Simulation summary

TaTlB$_{2}$O$_{6}$ (space group Pmn2$_{1}$) was studied in r2SCAN, where its magnetic moment per atom equals 0.00 μB/atom.
Within r2SCAN, BeAgKF$_{5}$ (space group C2/c) is found to have a magnetic moment per atom of 0.00 μB/atom.
Within r2SCAN, cubic lanthanum trihydride is found to have a magnetic moment per atom of 0.00 μB/atom.
Within r2SCAN, MnCoRuAs (space group P4/nmm) is found to have a magnetic moment per atom of 1.25 μB/atom.